At the r²SCAN level, a (001) thin film of InRh2Ta2 (slab thickness of about 8 Å, surface indexed in the ordered cell) shows an electronic DOS in a window of about ±0.2 eV centered on the Fermi energy of 1.047 states/eV per atom.
At the vdW-DF3-opt2 level, a (100)-oriented LaRh9Sc2 surface (C2/m) (12.6 Å thick film) shows an electronic DOS in a window of about ±0.2 eV centered on the Fermi energy of 1.020 states/eV per atom.
According to HSE06, a (100)-oriented AgAl2Co surface (I-4m2) (7.3 Å thick film) has an electronic DOS in a window of about ±0.2 eV centered on the Fermi energy of 0.402 states/eV per atom.
At the PBEsol level, Ag4Zr (Immm) shows an electronic DOS in a window of about ±0.2 eV centered on the Fermi energy of 0.442 states/eV per atom.
According to r2SCAN+rVV10, a (10-11)-oriented Ni6W7 surface (R-3m) (4.1 Å thick film) has an electronic DOS in a window of about ±0.2 eV centered on the Fermi energy of 1.094 states/eV per atom.
At the MS0 level, AlBaSi2Zn (I-4m2) shows an electronic DOS in a window of about ±0.2 eV centered on the Fermi energy of 0.350 states/eV per atom.
According to HSE06, NiPtRhW (I-4m2) has an electronic DOS in a window of about ±0.2 eV centered on the Fermi energy of 0.380 states/eV per atom and a ⟨v_F⟩ of 6.166 10⁵ m/s.
At the HSE06 level, a (100)-oriented InSnSr2 surface (P21/m) (18.7 Å thick film) shows an electronic DOS in a window of about ±0.2 eV centered on the Fermi energy of 0.409 states/eV per atom.
According to HISS, a (001)-oriented IrRu surface (Pmma) (4.7 Å thick film) (remark: doubtful) has an electronic DOS in a window of about ±0.2 eV centered on the Fermi energy of 0.673 states/eV per atom.
According to r2SCAN+rVV10, a (100)-oriented BCCuY surface (P4/nmm) (7.1 Å thick film) has an electronic DOS in a window of about ±0.2 eV centered on the Fermi energy of 0.391 states/eV per atom.
At the mBEEF level, a (100)-oriented IrTi2 surface (I4/mmm) (4.6 Å thick film) shows an electronic DOS in a window of about ±0.2 eV centered on the Fermi energy of 1.372 states/eV per atom.
At the PBEsol level, a (110)-oriented CoGeMgRu surface (F-43m) (18.8 Å thick film) shows an electronic DOS in a window of about ±0.2 eV centered on the Fermi energy of 0.844 states/eV per atom.
According to PBEsol, a (110)-oriented La3NSeTe surface (P21/m) (7.6 Å thick film) has an electronic DOS in a window of about ±0.2 eV centered on the Fermi energy of 0.557 states/eV per atom.
According to r²SCAN, C4MoTa4 (I4/m) has an electronic DOS in a window of about ±0.2 eV centered on the Fermi energy of 0.241 states/eV per atom.
According to SG4, Hf2Zr3C5 (C2/m) has an electronic DOS in a window of about ±0.2 eV centered on the Fermi energy of 0.153 states/eV per atom.
According to SCAN+rVV10, a (11-20)-oriented MgN2V surface (R-3m) (5.8 Å thick film) has an electronic DOS in a window of about ±0.2 eV centered on the Fermi energy of 0.208 states/eV per atom, a spin polarization around the Fermi energy of 97.47 % and a largest on-site spin moment of 1.059 μB.
At the PBEsol level, a (001)-oriented Ga6HfTi5 surface (Immm) (17.9 Å thick film) shows an electronic DOS in a window of about ±0.2 eV centered on the Fermi energy of 0.804 states/eV per atom.
At the PBEsol level, a (100)-oriented AlIn3Sb4 surface (C2/m) (21.0 Å thick film) shows an electronic DOS in a window of about ±0.2 eV centered on the Fermi energy of 0.498 states/eV per atom.
At the PBEsol level, Ti5Nb (Amm2) shows an electronic DOS in a window of about ±0.2 eV centered on the Fermi energy of 1.362 states/eV per atom.
At the mBEEF level, a (100)-oriented Ir2PdSi2 surface (P4/mbm) (14.0 Å thick film) shows an electronic DOS in a window of about ±0.2 eV centered on the Fermi energy of 0.417 states/eV per atom.
According to PBEsol, a (110)-oriented NbO surface (Pm-3m) (6.9 Å thick film) has an electronic DOS in a window of about ±0.2 eV centered on the Fermi energy of 0.765 states/eV per atom.
At the r²SCAN level, the (11-20) surface of Sc4IrCoNi2 (R-3m) (11.1 Å film) shows an electronic DOS in a window of about ±0.2 eV centered on the Fermi energy of 0.586 states/eV per atom.
At the mBEEF level, a (10-10) thin film of Al3Ca3PtSn2 (slab thickness of about 12 Å, surface indexed in the ordered cell) shows an electronic DOS in a window of about ±0.2 eV centered on the Fermi energy of 0.457 states/eV per atom.
At the PBEsol level, a (11-20)-oriented B3Ir surface (P63/mmc) (4.4 Å thick film) shows an electronic DOS in a window of about ±0.2 eV centered on the Fermi energy of 0.480 states/eV per atom.
At the r²SCAN level, a (010)-oriented Al5Co4Si surface (C2/m) (7.9 Å thick film) shows an electronic DOS in a window of about ±0.2 eV centered on the Fermi energy of 0.663 states/eV per atom.
According to vdW-DF-cx, a (110)-oriented Mo2NbTa3 surface (P4/mmm) (9.1 Å thick film) has an electronic DOS in a window of about ±0.2 eV centered on the Fermi energy of 0.990 states/eV per atom.
According to HSE06, a (010)-oriented Hf2MoN2Ti surface (Amm2) (11.2 Å thick film) has an electronic DOS in a window of about ±0.2 eV centered on the Fermi energy of 0.392 states/eV per atom.
According to PBEsol, a (110)-oriented Fe4GaTi3 surface (P4/mmm) (4.1 Å thick film) (remark: doubtful) has an electronic DOS in a window of about ±0.2 eV centered on the Fermi energy of 1.166 states/eV per atom, a spin polarization around the Fermi energy of -48.30 % and a largest on-site spin moment of 1.593 μB.
At the LDA level, a (001) thin film of Ca3In4Ni4 (slab thickness of about 8 Å, surface indexed in the ordered cell) shows an electronic DOS in a window of about ±0.2 eV centered on the Fermi energy of 0.762 states/eV per atom.
At the HSE03 level, a (11-20)-oriented AlPdSr2 surface (R3m) (4.4 Å thick film) (remark: doubtful) shows an electronic DOS in a window of about ±0.2 eV centered on the Fermi energy of 0.620 states/eV per atom.
According to HSE06, a (110)-oriented MgSc2Zn surface (P4/mmm) (4.7 Å thick film) has an electronic DOS in a window of about ±0.2 eV centered on the Fermi energy of 0.519 states/eV per atom.
At the HSE12 level, a (100) thin film of AgPd4Sn (slab thickness of about 8 Å, surface indexed in the ordered cell) shows an electronic DOS in a window of about ±0.2 eV centered on the Fermi energy of 0.266 states/eV per atom.